DFT results

Nb15MoO40F in #5 by r2SCAN → elastic modulus c11 300 GPa, elastic modulus c12 128 GPa, elastic modulus c13 94.7 GPa, elastic modulus c22 303 GPa, elastic modulus c23 99.2 GPa, elastic modulus c33 278 GPa
Ca2CoRh2Ir2B4 in Fmmm by r2SCAN → occupation n_3d per Co atom 7.9, occupied Co 3d band centre relative to E_F -1.50 eV, occupation n_4d per Rh atom 8.3, occupied Rh 4d band centre relative to E_F -2.70 eV, occupation n_5d per Ir atom 7.9, occupied Ir 5d band centre relative to E_F -3.65 eV
Eu2(CO3)3 in C2 by r2SCAN → hole effective mass at 17° from the a axis 6.4 mₑ, m*_h,b 13 mₑ, hole mass 17° off the ab-plane normal 16 mₑ
CaMg14MnO16 in #123 by HSE06 → computed bandgap energy 4.09 eV
Cu2HfTe2S in #12 by r2SCAN → elastic modulus c11 104 GPa, elastic modulus c12 32.7 GPa, elastic modulus c13 31.2 GPa, elastic modulus c22 115 GPa, elastic modulus c23 31.9 GPa, elastic modulus c33 65.7 GPa
Y3RhPt2Al2Sn in #38 by r2SCAN → real permittivity ε′ at 633 nm 3.6, imaginary permittivity ε″ at 633 nm 17
Ba6PdSb2 in #189 by r2SCAN+rVV10 → net spin moment with SOC 0.44 μB per formula unit
CuNi2GeO6 in #146 by r2SCAN+U → computed E_CBM − E_VBM in the gapped spin channel 3.45 eV
V2InC in R-3m by r2SCAN → imaginary part of the dielectric constant due to interband transitions at 3 eV 15, imaginary part of the dielectric constant due to interband transitions at 5 eV 11
LaAuZnP2 in #156 by r2SCAN (remark: elastically unstable) → elastic modulus c11 156 GPa, elastic modulus c12 49.5 GPa, elastic modulus c13 43.4 GPa, elastic modulus c33 149 GPa, elastic modulus c44 -13.5 GPa, elastic modulus c14 -1.2 GPa
BaRhAl4 in #51 by r2SCAN → electronic density of states at the Fermi level N(E_F) 0.32 per eV per atom
LaRhSi in #62 by r2SCAN → imaginary part of the dielectric constant due to interband transitions at 0.5 eV 45, imaginary part of the dielectric constant due to interband transitions at 0.75 eV 41, imaginary part of the dielectric constant due to interband transitions at 1 eV 41, imaginary part of the dielectric constant due to interband transitions at 1.25 eV 26, imaginary part of the dielectric constant due to interband transitions at 1.5 eV 20, imaginary part of the dielectric constant due to interband transitions at 2 eV 16